crystal, symmetry, theory, result
CsMgBiPo3, No. 11, r2SCAN+rVV10, Mg quadrupolar coupling magnitude 2.10 MHz; highest ν_NQR(Mg) 0.605 MHz; principal EFG component V_zz at the Bi site -9.28 ×10²¹ V/m²; EFG asymmetry (Bi) 0.20; Bi quadrupolar coupling magnitude 94.6 MHz; highest ν_NQR(Bi) 15.7 MHz
Lu2CBr2, No. 166, r2SCAN+rVV10, energy separation ΔE to the next valence band 0.00 eV
Pd2RuTe6, No. 58, r2SCAN+rVV10, Ru quadrupolar coupling magnitude 44.4 MHz; highest ν_NQR(Ru) 13.3 MHz
K2TlCuF6, No. 225, r2SCAN meta-GGA, volume 16.2 Å^3/atom
delafossite AuAlO2, No. 166, r2SCAN+SOC, spin-orbit-induced spin splitting in the valence band 0.00 meV; linear-in-k valence-band spin-splitting parameter 0.00 eV Å; energy separation of the spin-split conduction bands 0.00 meV; CB spin-splitting coefficient α 0.00 eV Å
Na2Ba2UO2S4, No. 2, r2SCAN meta-GGA, C45 -3.7 GPa; C46 3.6 GPa; C56 -3.0 GPa
Ac2AsH2Cl, No. 164, r2SCAN meta-GGA, mean Bader charge on actinium atoms 1.97 e; mean Bader charge on arsenic atoms -1.72 e; mean Bader charge on hydrogen atoms -0.69 e; mean Bader charge on chlorine atoms -0.84 e
CsScTeSe, No. 160, r2SCAN+rVV10, effective mass of electrons in the (001) plane 0.55 m0; m_e*[001] 1.2 m0
V3O4F2, No. 7, r2SCAN+U, mean Bader charge on vanadium atoms 2.07 e; mean Bader charge on oxygen atoms -1.17 e; mean Bader charge on fluorine atoms -0.78 e
Ti4BiN, No. 63, r2SCAN meta-GGA, 3d orbital population per Ti atom (occupied states) 2.8; Ti 3d-band center vs. E_F (occupied states) -1.81 eV; 6s orbital population per Bi atom (occupied states) 1.7; Bi 6s-band center vs. E_F (occupied states) -11.88 eV; 6p orbital population per Bi atom (occupied states) 3.9; Bi 6p-band center vs. E_F (occupied states) -3.58 eV
Ca4BiAsBr2, No. 10, r2SCAN shifted to the HSE06 gap+SOC, refractive index along the b axis at 589 nm 2.77; refractive index at 589 nm nearly normal to the bc plane 2.78; refractive index at 4° from [001] at a wavelength of 589 nm 3.06
RbPuGe2Br8, No. 2, r2SCAN+rVV10, shortest Ge–Br bond length 2.45 Å; shortest Pu–Br bond length 2.85 Å; shortest Rb–Br bond length 3.30 Å
LiSrMnBr6, P312, r2SCAN+U+rVV10, calculated band gap E_g 0.00 eV
Y2Co5Ga2, No. 166, r2SCAN meta-GGA, G-modulus 55.6 GPa; Young's modulus (Y) 145 GPa; Poisson ratio (ν) 0.30; density 7.51 g cm⁻³; bulk modulus 121 GPa; universal anisotropy index A^U 0.36
CsBe2Cl5, C2, r2SCAN+rVV10, b-axis hole effective mass 4.7 m0; valence-band hole effective mass at an angle of 3° to the reciprocal axis a* 8.9 m0; effective mass of holes at 3° to the c-axis 18 m0
PbYSbI2, No. 156, r2SCAN+SOC, spin-orbit-induced spin splitting in the valence band 35 meV; linear-in-k valence-band spin-splitting parameter 0.62 eV Å; energy separation of the spin-split conduction bands 0.00 meV; CB spin-splitting coefficient α 0.15 eV Å